Computed values

MoW in R3, +1% [1-100] uniaxial strain, lateral dimensions fixed by DFT (PBE) → mean distance to the nearest neighbour 2.609 Å, shortest distance from W to its first shell of neighbours 2.533 Å, longest distance from W to its first shell of neighbours 3.127 Å
In3AlP4 in P-43m, +2% [110] uniaxial strain, lateral dimensions fixed by DFT (PBEsol) → mean distance to the nearest neighbour 2.458 Å, shortest distance from In to its first shell of neighbours 2.548 Å, longest distance from In to its first shell of neighbours 2.562 Å
Cr2CO in R-3m, at the lattice parameters of V2CO by DFT-LDA → mean distance to the nearest neighbour 2.007 Å, mean distance from the Cr site to its 6 nearest neighbours 2.071 Å
RuVSb in F-43m, at the lattice parameters of NbRuSb by DFT (PBE) → mean distance to the nearest neighbour 2.675 Å, mean distance from the V site to its 4 nearest neighbours 2.675 Å